Simulation summary

When VZr4CN4(110) surface (I4mm) (4.5 Å thin film) is calculated with hybrid DFT (HSE06), the electron work function is 2.61 eV. We ran DFT (r2SCAN) on ZrSc3(0001) surface (P63/mmc) (7.6 Å thin film) and found that its electron work function is 3.80 eV. We ran hybrid DFT (HSE06) on Al3PdCo2Zr3(10-10) surface (P-62m) (6.0 Å thin film) and found that its electron work function is 3.53 eV. When Sn4Co(110) surface (I41/acd) (6.5 Å thin film) is calculated with DFT (PBEsol), the electron work function is 4.36 eV. When Ga2ZnPdSc4(11-20) surface (R-3m) (11.7 Å thin film) is calculated with GAM, the electron work function is 3.66 eV. We ran DFT (r2SCAN) on NiCo2Ir(11-20) surface (P-6m2) (6.5 Å thin film) and found that its electron work function is 4.50 eV. We ran hybrid DFT (HSE06) on a film, in (100) orientation, of SnPd2Pt2 (film thickness ca. 9 Å, Miller indices {100} in the underlying tetragonal lattice, Ni substitution at the outermost Pd positions) (remark: doubtful) and found that its electron work function is 4.71 eV. When Au4Nb(110) surface (I4/m) (4.5 Å thin film) is calculated with DFT (r2SCAN), the electron work function is 4.88 eV. When a film, in (0001) orientation, of W3Ti2 (approx. thickness: 9 Å, orientation: {111} (parent cubic basis), substitution: Al for outermost Ti) is calculated with DFT (LDA), the electron work function is 4.70 eV. When PdMg2(100) surface (I4/mcm) (6.3 Å thin film) is calculated with hybrid DFT (HSE06), the electron work function is 3.32 eV. When GaCu2Ni3(100) surface (Cmmm) (7.3 Å thin film) is calculated with DFT (r2SCAN), the electron work function is 4.83 eV. We ran DFT (PBEsol) on SnGaMg4(101) surface (P4/mmm) (7.6 Å thin film) and found that its electron work function is 3.83 eV. When GaCa2Sr(110) surface (P4/mmm) (10.6 Å thin film) is calculated with DFT (PBEsol), the electron work function is 2.79 eV. When the (100) surface of BaAg2Al2 (P4/nmm) (4.6 Å film) is calculated with HSEsol, the electron work function is 3.03 eV. We ran DFT (r2SCAN) on In2Mg4N(110) surface (I41/amd) (4.6 Å thin film) and found that its electron work function is 3.75 eV. We ran rVV10 on a nanosheet of GaInSeTe (P3m1) (thickness of 3 layers) (remark: doubtful) and found that its electron work function is 5.48 eV. We ran DFT (PBEsol) on NiRu3(11-20) surface (P-6m2) (8.0 Å thin film) and found that its electron work function is 4.56 eV. We ran DFT (PBEsol) on PtSbSe(001) surface (P213) (9.5 Å thin film) and found that its electron work function is 4.71 eV. We ran DFT (PBEsol) on BiGaZn(110) surface (F-43m) (4.6 Å thin film) (remark: doubtful) and found that its electron work function is 4.13 eV. We ran HSE12 on Sn2Ag2La(100) surface (I4/mmm) (9.0 Å thin film) and found that its electron work function is 3.81 eV. When the (0001) surface of RuRh (P-3m1) (17.1 Å film) is calculated with r2SCAN+SOC, the electron work function is 5.05 eV. When NiLaGe2(001) surface (Pnma) (10.5 Å thin film) is calculated with r2SCAN+rVV10, the electron work function is 3.84 eV. We ran DFT (LDA) on the (110) surface of WCr (Pm-3m) (4.2 Å film) and found that its electron work function is 4.88 eV. When VZr4N4(110) surface (I4/m) (9.8 Å thin film) is calculated with DFT (PBEsol), the electron work function is 2.67 eV.